Simulation summary

When Cl-site Br in EuFCl (P4/nmm) (1 out of 8) is calculated with PBEsol, the a-axis lattice constant is 4.034 Å, the lattice parameter c is 6.954 Å, the mean dopant-site bond length (CN = 13) is 3.245 Å and the relative change in volume per atom is 1.343 %. When Mo2VO6 (P42/mnm) is calculated with r²SCAN, the a-axis lattice constant is 4.740 Å, the lattice parameter c is 8.495 Å, the mass density is 5.895 g/cm3, the mean distance to the closest neighbouring atom is 1.937 Å and the smallest interatomic separation is 1.857 Å. We ran r²SCAN on NbMo11Al4 (Amm2) and found that its a-axis lattice constant is 4.969 Å, its b is 9.929 Å and its lattice parameter c is 9.922 Å. When a (100) slab of Ga5Mn2 (~9 Å thick) is calculated with PBEsol, the a-axis lattice constant is 2.648 Å, the b is 8.651 Å, the mean distance to the closest neighbouring atom is 2.538 Å and the out-of-plane distance between the outermost atoms is 8.073 Å. We ran r²SCAN on Zn-site Mg in ZnHg2CdTe4 (P-42m) (1 out of 4) and found that its a-axis lattice constant is 6.480 Å, its lattice parameter c is 6.457 Å, its mean dopant-site bond length (CN = 4) is 2.798 Å and its relative change in volume per atom is 1.043 %. When Fe-site Mg in Ir3Fe (Pm-3m) (1 out of 8) is calculated with PBEsol (remark: doubtful: the cells may be in different spin or electronic states, so their differences needn't come from the stated change), the a-axis lattice constant is 3.775 Å, the mean dopant-site bond length (CN = 12) is 2.719 Å and the relative change in volume per atom is 2.620 %. We ran PBEsol on Ga-site As in MAX-phase GaTi2C (1 out of 8) and found that its a-axis lattice constant is 3.050 Å, its lattice parameter c is 13.17 Å, its mean dopant-site bond length (CN = 12) is 2.906 Å and its relative change in volume per atom is -0.575 %. We ran r2SCAN+D3(BJ) on Br substituting for Te (6-fold site) in β-As2Te3 (R-3m) (1 in 21) and found that its a-axis lattice constant is 4.069 Å, its lattice parameter c is 29.51 Å, its mean dopant-site bond length (CN = 6) is 3.119 Å and its relative change in volume per atom is 0.343 %. We ran rev-vdW-DF2 on PtSeTe (P-3m1) and found that its a-axis lattice constant is 3.941 Å, its lattice parameter c is 10.19 Å, its mass density is 9.732 g/cm3, its mean distance to the closest neighbouring atom is 2.625 Å and its average interlayer distance d is 10.19 Å. When Ca-site Sc in orthorhombic TiCaO3 (1 out of 8) is calculated with r²SCAN, the a-axis lattice constant is 5.459 Å, the b is 7.602 Å, the lattice parameter c is 5.322 Å, the mean dopant-site bond length (CN = 8) is 2.346 Å and the relative change in volume per atom is -0.891 %. We ran r²SCAN on TaNbWSi6 (Fmm2) and found that its a-axis lattice constant is 4.605 Å, its b is 8.031 Å, its lattice parameter c is 13.79 Å, its mass density is 8.159 g/cm3, its mean distance to the closest neighbouring atom is 2.646 Å and its smallest interatomic separation is 2.640 Å. When Al3GaAs4 (I-42m) is calculated with r²SCAN, the a-axis lattice constant is 5.675 Å and the lattice parameter c is 11.35 Å. We ran r²SCAN on Ag substituting for Mg in half-Heusler MgCuSb (F-43m) (12.5% Ag) and found that its a-axis lattice constant is 6.182 Å, its mean dopant-site bond length (CN = 4) is 2.680 Å and its relative change in volume per atom is -0.202 %. When Ge-site Sn in Au2BaGeTe4 (I222) (1 out of 4) is calculated with r²SCAN, the a-axis lattice constant is 7.279 Å, the b is 8.537 Å, the lattice parameter c is 8.898 Å, the mean dopant-site bond length (CN = 4) is 2.778 Å and the relative change in volume per atom is 1.128 %. We ran r²SCAN on Mo2W2Ta (R-3m) and found that its a-axis lattice constant is 4.511 Å, its lattice parameter c is 13.75 Å, its mass density is 15.22 g/cm3, its mean distance to the closest neighbouring atom is 2.738 Å and its smallest interatomic separation is 2.721 Å. We ran r²SCAN on Pd5Cu2Sb (C2/m) and found that its a-axis lattice constant is 5.746 Å, its b is 5.746 Å and its lattice parameter c is 7.666 Å.